Computed values

r²SCAN+rVV10 gives a surface O atom (bonded to 2 Hf, and to B of the adsorbate; 0.6 Å below the adsorbate-free surface's top heavy atom) beside intact adsorbed BCl3 on HfO2(-111) (monoclinic, hydroxylated, 2.3 terminal OH nm⁻² + 2.3 bridging OH nm⁻²) (coverage 0.76 per nm²) (remark: a bond of the surface opens) a shortest bond length O-Hf of 2.13 Å, a longest bond length O-Hf of 2.22 Å and a bond length O-B (to the adsorbate) of 1.38 Å.